Formula; Case; Theory; Remark; Result
isolated neutral B–Mn atom pair; lowest-lying state found, taken as positive with the positive pole at Mn; scalar-relativistic r2SCAN; -; "dipole moment at R = 0.8 Å -0.47 D; dipole moment at R = 0.9 Å -0.22 D; dipole moment at R = 1 Å 1.58 D; dipole moment at R = 1.1 Å 2.71 D; dipole moment at R = 1.2 Å 3.33 D; dipole moment at R = 1.3 Å 3.60 D"
gaseous SeCl(hmds); hmds: bis(trimethylsilyl)amido; PBE0-D3(BJ); -; "molecular dipole 2.58 D; orbital energy of the HOMO -6.30 eV; calculated HOMO–LUMO gap 4.53 eV; zero-point vibrational energy 605.2 kJ mol⁻¹; S°(298 K) 585 J/(mol K); strongest IR band position (harmonic) 887 cm-1"
an isolated pair of neutral Fe and Ba atoms; lowest electronic state found, positive if the Ba end is positive; scalar-relativistic r2SCAN; -; "dipole moment at R = 0.3 Å 2.62 D; dipole moment at R = 0.35 Å 0.99 D; dipole moment at R = 0.4 Å -0.18 D; dipole moment at R = 0.45 Å 0.06 D; dipole moment at R = 0.5 Å -0.48 D; dipole moment at R = 0.6 Å 0.40 D"
isolated neutral V–Cs atom pair; lowest-lying state found, taken as positive with the positive pole at Cs; scalar-relativistic r2SCAN; -; "dipole moment at R = 1.3 Å -0.48 D; dipole moment at R = 1.4 Å -0.23 D; dipole moment at R = 1.5 Å 0.10 D; dipole moment at R = 1.6 Å 0.52 D; dipole moment at R = 1.8 Å 1.97 D; dipole moment at R = 2 Å 5.44 D"
gaseous Rh(O)H; name: hydridooxorhodium; ωB97M-V without VV10//ωB97X-D3(BJ); -; μ_tot 3.49 D
gaseous Nb(NtBu)(OEt)3; -; PBE0-D3(BJ); -; "molecular dipole 1.93 D; orbital energy of the HOMO -7.08 eV; calculated HOMO–LUMO gap 6.77 eV; zero-point vibrational energy 886.0 kJ mol⁻¹; S°(298 K) 638 J/(mol K); strongest IR band position (harmonic) 1152 cm-1"
gaseous Ru(NH2NH)F4; -; ωB97X-D3(BJ); spin-contaminated; μ_tot 7.45 D
gaseous WHF; name: fluorohydridotungsten; ωB97M-V without VV10//ωB97X-D3(BJ); -; μ_tot 2.02 D
gaseous AlF(OH); name: fluoro(hydroxo)aluminium; ωB97M-V without VV10//ωB97X-D3(BJ); -; μ_tot 2.93 D
gaseous RhF2; -; PBE0-D3(BJ); -; "molecular dipole 0.00 D; orbital energy of the HOMO -8.40 eV; calculated HOMO–LUMO gap 4.02 eV; zero-point vibrational energy 9.7 kJ mol⁻¹; S°(298 K) 271 J/(mol K); strongest IR band position (harmonic) 703 cm-1"
isolated neutral B–Lu atom pair; lowest-lying state found, taken as positive with the positive pole at Lu; scalar-relativistic r2SCAN; -; "dipole moment at R = 0.45 Å 0.56 D; dipole moment at R = 0.5 Å 0.71 D; dipole moment at R = 0.6 Å 1.33 D; dipole moment at R = 0.7 Å 2.19 D; dipole moment at R = 0.8 Å 3.02 D; dipole moment at R = 0.9 Å 3.76 D"
gaseous Rh(C5H4NO2)(CO)2 (C5H4NO2 has SMILES O=c1ccccn1[O-]); from the crystal with space group P21/c, 4 formula units per primitive cell; rev-vdW-DF2; -; "total dipole moment μ_tot 5.55 D; mean r(Rh–C) 1.835 Å; mean r(Rh–O) 2.036 Å"
gaseous SnMe3(NC4H8); NC4H8: pyrrolidino; PBE0-D3(BJ); -; "molecular dipole 0.84 D; orbital energy of the HOMO -5.73 eV; calculated HOMO–LUMO gap 5.35 eV; zero-point vibrational energy 594.1 kJ mol⁻¹; S°(298 K) 495 J/(mol K); strongest IR band position (harmonic) 2904 cm-1"
isolated neutral B–Kr atom pair; lowest-lying state found, taken as positive with the positive pole at Kr; scalar-relativistic r2SCAN; -; "dipole moment at R = 0.9 Å 3.84 D; dipole moment at R = 1 Å 4.38 D; dipole moment at R = 1.1 Å 4.85 D; dipole moment at R = 1.2 Å 5.22 D; dipole moment at R = 1.3 Å 5.47 D; dipole moment at R = 1.4 Å 5.57 D"
gaseous [AlH3]2; name: aluminium trihydride dimer; ωB97M-V without VV10//ωB97X-D3(BJ); -; μ_tot 0.01 D
gaseous SnMe3(OEt); -; PBE0-D3(BJ); -; "molecular dipole 1.96 D; orbital energy of the HOMO -6.96 eV; calculated HOMO–LUMO gap 6.52 eV; zero-point vibrational energy 465.6 kJ mol⁻¹; S°(298 K) 475 J/(mol K); strongest IR band position (harmonic) 780 cm-1"
an isolated pair of neutral Ga and Tl atoms; lowest electronic state found, positive if the Tl end is positive; scalar-relativistic r2SCAN; -; "dipole moment at R = 0.35 Å -0.96 D; dipole moment at R = 0.4 Å -2.83 D; dipole moment at R = 0.45 Å -4.52 D; dipole moment at R = 0.5 Å -4.58 D; dipole moment at R = 0.6 Å -3.31 D; dipole moment at R = 0.7 Å -2.51 D"
gaseous PtI; -; PBE0-D3(BJ); spin-orbit coupling is treated only roughly; "molecular dipole 1.83 D; orbital energy of the HOMO -6.75 eV; calculated HOMO–LUMO gap 2.43 eV; zero-point vibrational energy 1.4 kJ mol⁻¹; S°(298 K) 275 J/(mol K); strongest IR band position (harmonic) 227 cm-1"
an isolated pair of neutral He and Bi atoms; lowest electronic state found, positive if the Bi end is positive; scalar-relativistic r2SCAN; -; "dipole moment at R = 0.35 Å -0.38 D; dipole moment at R = 0.4 Å -0.36 D; dipole moment at R = 0.45 Å -0.37 D; dipole moment at R = 0.5 Å -0.46 D; dipole moment at R = 0.6 Å -0.91 D; dipole moment at R = 0.7 Å -1.55 D"
isolated neutral Cu–Br atom pair; lowest-lying state found, taken as positive with the positive pole at Br; scalar-relativistic r2SCAN; -; dipole moment at R = 2 Å -3.79 D
gaseous CHCl3; -; PBE0-D3(BJ); -; "molecular dipole 1.05 D; orbital energy of the HOMO -8.89 eV; calculated HOMO–LUMO gap 7.85 eV; zero-point vibrational energy 52.5 kJ mol⁻¹; S°(298 K) 296 J/(mol K); strongest IR band position (harmonic) 778 cm-1"
gaseous AlMe3(OH2); name: aquatrimethylaluminium; ωB97M-V without VV10//ωB97X-D3(BJ); -; μ_tot 3.91 D
gaseous B(tBu)Cl2; -; PBE0-D3(BJ); -; "molecular dipole 1.48 D; orbital energy of the HOMO -8.48 eV; calculated HOMO–LUMO gap 7.22 eV; zero-point vibrational energy 336.7 kJ mol⁻¹; S°(298 K) 391 J/(mol K); strongest IR band position (harmonic) 942 cm-1"
gaseous AlMe3(CO); name: carbonyltrimethylaluminium; ωB97M-V without VV10//ωB97X-D3(BJ); -; μ_tot 1.81 D
isolated neutral Sc–Nb atom pair; lowest-lying state found, taken as positive with the positive pole at Nb; scalar-relativistic r2SCAN; -; "dipole moment at R = 1.2 Å 0.31 D; dipole moment at R = 1.3 Å -0.24 D; dipole moment at R = 1.4 Å -0.75 D; dipole moment at R = 1.5 Å -1.16 D; dipole moment at R = 1.6 Å -1.48 D; dipole moment at R = 1.8 Å -1.90 D"
isolated neutral Ti–Ir atom pair; lowest-lying state found, taken as positive with the positive pole at Ir; scalar-relativistic r2SCAN; -; "dipole moment at R = 0.3 Å -0.04 D; dipole moment at R = 0.35 Å 2.12 D; dipole moment at R = 0.4 Å -0.01 D; dipole moment at R = 0.45 Å -1.86 D; dipole moment at R = 0.5 Å -1.82 D; dipole moment at R = 0.6 Å -1.01 D"
gaseous Ta(C2H6NO)2(NMe2)3 (C2H6NO has SMILES CN(C)[O-]); from the crystal with space group P21/c, 4 formula units per primitive cell; rev-vdW-DF2; -; "total dipole moment μ_tot 2.64 D; mean r(Ta–O) 2.030 Å; mean r(Ta–N) 2.134 Å"
gaseous HfCl3(OiPr); -; PBE0-D3(BJ); -; "molecular dipole 3.66 D; orbital energy of the HOMO -8.93 eV; calculated HOMO–LUMO gap 7.72 eV; zero-point vibrational energy 266.9 kJ mol⁻¹; S°(298 K) 484 J/(mol K); strongest IR band position (harmonic) 1200 cm-1"
isolated neutral Cr–Cu atom pair; lowest-lying state found, taken as positive with the positive pole at Cu; scalar-relativistic r2SCAN; -; "dipole moment at R = 1.2 Å -1.06 D; dipole moment at R = 1.3 Å -1.16 D; dipole moment at R = 1.4 Å -1.42 D; dipole moment at R = 1.5 Å -1.59 D; dipole moment at R = 1.6 Å -1.62 D; dipole moment at R = 1.8 Å -1.57 D"
gaseous TeCl(hmds); hmds: bis(trimethylsilyl)amido; PBE0-D3(BJ); -; "molecular dipole 2.39 D; orbital energy of the HOMO -6.04 eV; calculated HOMO–LUMO gap 4.08 eV; zero-point vibrational energy 604.1 kJ mol⁻¹; S°(298 K) 591 J/(mol K); strongest IR band position (harmonic) 917 cm-1"
gaseous MoO2(SiH2Cl)Cl; -; ωB97X-D3(BJ); a species has a lower, rearranged form; μ_tot 1.44 D
gaseous [In(NMe2)]2; -; PBE0-D3(BJ); -; "molecular dipole 0.38 D; orbital energy of the HOMO -4.99 eV; calculated HOMO–LUMO gap 3.43 eV; zero-point vibrational energy 424.1 kJ mol⁻¹; S°(298 K) 480 J/(mol K); strongest IR band position (harmonic) 2955 cm-1"